* Ge5SnN8 (No. 6), neutral nitrogen vacancy (site 5 of 8), 28-atom cell: LDA (remark: doubtful) calculated largest gap near EF 0.668 eV
* Bi2S3 (bismuth trisulfide) (No. 166): rev-vdW-DF2 calculated largest gap near EF 0.571 eV, calculated HOMO-LUMO gap 0.571 eV; vs experiment: Bi2S3 (Pnma): band gap = 1.3 eV (direct)